Computed values

r2SCAN run on diffusion of the pair of substitutional Cl and a vacancy on Ni sites along the Σ5 (310)[001] symmetric tilt grain boundary in CsCl-type NiAl (remark: not checked against measurements) finished: segregation energy relative to the same defect in bulk NiAl (negative = favourable) = -2.27 eV